Simulation summary

At the DFT (r2SCAN) level, the barium strontium rhodium oxide BaSrRhO3 (space group C2/m) (evaluated at temperature T = 300 K) shows a phonon frequency at which cumulative κ_lat reaches 50% of the total of 57 cm⁻¹ and a phonon frequency at which cumulative κ_lat reaches 90% of the total of 198 cm⁻¹.
According to r2SCAN and HSE06, the lanthanum gadolinium oxide La15GdO24 (space group C2) has a C46 of -0.2 GPa.
According to DFT (r2SCAN), the O(1s) photoemission peak of wolframite-type indium tantalate (reference: IrO2, in space group 136) has a VBM-referenced binding energy (BE) of 527.90 eV, a core-level binding energy shift of -2.10 eV, an initial-state contribution to the binding energy shift of -3.59 eV and a core-hole screening contribution to the binding energy shift of 1.49 eV.
According to DFT (r2SCAN), scheelite-type SrZnF4 (evaluated at temperature T = 300 K) has a phonon frequency at which cumulative κ_lat reaches 50% of the total of 47 cm⁻¹ and a phonon frequency at which cumulative κ_lat reaches 90% of the total of 173 cm⁻¹.